Simulation summary

Task: estimate the DFT (r2SCAN) result for Ta5GeSi2 (space group I4/mcm).
Answer: V/N 16.0 Å³ per atom